PBEsol run on otherwise hydrogen-terminated Si(110) surface, band of the antisymmetric Sn-H stretch of SnH3 bonded to Si (one mode per cell) at the reacting site after the step SnH4(g) → SnH3* + H* (at two bonded surface atoms (bare Si and bare Si)), 1.3 nm² supercell (remark: not checked against measurements; the product may have lower forms; rough, from few k-points) finished: infrared intensity per cell, sum of the two in-plane polarizations = 260 km/mol